DFT results

rhombohedral alumina (R3̄c), corundum phase, strained along the (0001) normal, zero transverse strain by DFT-r2SCAN (remark: past the first instability in r2SCAN) → length of the most stretched Al–O bond at 15% tensile strain 2.115 angstrom, length of the most stretched Al–O bond at 18% tensile strain 2.186 angstrom, length of the most stretched Al–O bond at 21% tensile strain 2.290 angstrom